First-principles data

## Cs$_{2}$MoI$_{3}$Br$_{3}$ (#164), superlattice, 2/2 stacking
HSE06 results
net magnetic moment: 0.22 μB/atom

## LiSmTe$_{2}$ (#166)
PBEsol+SOC results
net magnetic moment: 1.28 μB/atom

## CsGdS2 (R-3m)
HSE12s results
net magnetic moment: 1.75 μB/atom

## GdScCu$_{4}$ (#53), superlattice, 2/2 stacking
HSE06 results
net magnetic moment: 1.25 μB/atom

## Fe$_{2}$CoPdNi$_{4}$ (#123), superlattice, 1/1 stacking
r2SCAN results
net magnetic moment: 1.38 μB/atom

## Mn2Cu5Ni5 (Pmm2), 1 + 1 superlattice
PBEsol results
remark: not the ground state
net magnetic moment: 0.72 μB/atom

## KErO$_{2}$ (#166)
HSE06 results
net magnetic moment: 0.75 μB/atom

## Rh$_{2}$CoPt$_{3}$ (#65)
PBEsol results
net magnetic moment: 0.58 μB/atom

## MnRuP$_{4}$ (#10)
r2SCAN results
net magnetic moment: 0.17 μB/atom

## VTe$_{2}$ (#164)
r2SCAN+rVV10 results
net magnetic moment: 0.43 μB/atom

## Co$_{2}$GaGe (#225)
WC results
net magnetic moment: 0.30 μB/atom

## NiPtAuZn (P4/mmm), 1 + 1 superlattice
WC results
net magnetic moment: 0.05 μB/atom

## Au$_{2}$NiRhO$_{4}$ (#166), superlattice, 1/1 stacking
r2SCAN results
remark: doubtful: two programs disagree under PBEsol
net magnetic moment: 0.13 μB/atom

## Sc3Ru2Fe (Cmmm)
r2SCAN results
net magnetic moment: 0.35 μB/atom

## B2 CoFe (#221)
OFR2 results
net magnetic moment: 2.28 μB/atom
observed: saturation moment per atom = 2.42 μB (ordered alloy)

## CoIrPt2Cu2 (Cm), 2 + 2 superlattice
PBEsol results
net magnetic moment: 0.34 μB/atom